Mo3Cr (Pm-3n) / LAK / theoretical VBM–CBM gap 0.00 eV
Hf2ZrN (Immm) / DFT-r2SCAN / E_f -0.98 eV/atom
HfCoGe2 (P4/nmm) / DFT-r2SCAN (remark: without LO-TO splitting) / top zone-centre optical mode 314 1/cm
GaAlBAs3 (Imm2) / DFT (LDA) / isotropic aggregate V_P 5.830 km/s / polycrystalline transverse sound velocity 3.410 km/s / Debye temperature from elastic constants 421.6 K
nickel gallium sulfide (C2/m) / r²SCAN+rVV10 / V/N 19.4 Å³/atom
BaPbW2O6 (Fm-3m) / PET-OMAD-S (machine-learned potential) / Debye temperature from elastic constants 353.5 K
RbSiH2 (C2) / N12-SX / electron band mass 0.51 mₑ
Ti4Al3 (I4/mmm), on the lattice of V4Al3 / HSE12s / theoretical VBM–CBM gap 0.00 eV